Calculated properties

| formula | symmetry | functional | remark | net spin moment [μB/atom] |
|---|---|---|---|---|
| YScAl | P6_3/mmc | r²SCAN | the magnetic order is undecided | 0.20 |